We ran r²SCAN on the point defect Nb_Ti^0 in rhombohedral TiNbH4 (R-3m) (supercell of 24 atoms) and found that its DOS near EF (about ±0.4 eV) is 0.344 states/eV per atom.
We ran rev-vdW-DF2 on an isolated sheet of orthorhombic lead(II) bromide (PbBr2) (Cmce) (4-layer stack) and found that its cleavage energy is 0.16 J/m².